First-principles data

## ordered Ta0.5Nb0.5 [Cmmm, No. 65], (100) surface plane
r2SCAN results
work function: 4.08 eV

## ZrSn2 [P6222, No. 180], (10-11) surface plane
r2SCAN results
work function: 4.31 eV

## HoGa2 [Imma, No. 74], (103) surface plane
r2SCAN results
work function: 3.97 eV

## Pd3Pb3Bi4 [R-3, No. 148], (41-50) surface plane
r²SCAN+rVV10 results
work function: 4.24 eV

## Co5Ge [P-3m1, No. 164], (11-20) surface plane
r2SCAN results
work function: 4.80 eV

## hexagonal Sb2Te, (01-11) surface plane
r²SCAN+D4 results
work function: 4.25 eV

## Y2RuIr3 [R-3m, No. 166], (21-31) surface plane
r2SCAN results
work function: 3.60 eV

## Rb3CrSe4 [Pnma], (010) surface
r²SCAN+rVV10 results
work function: 3.25 eV

## Sc2Sn3Bi [I41/amd], (116) surface
r2SCAN results
work function: 4.16 eV

## Fe6Ge2P [P-62m], (20-21) surface
r2SCAN results
work function: 4.53 eV

## C49 HfSi2 [Cmcm], (010) surface
r2SCAN results
work function: 4.25 eV
experiment: HfSi2 (Cmcm): work function = 4.51 eV (298 K)

## CsPd2P4 [I4/mmm, No. 139], (211) surface plane
r2SCAN results
work function: 3.90 eV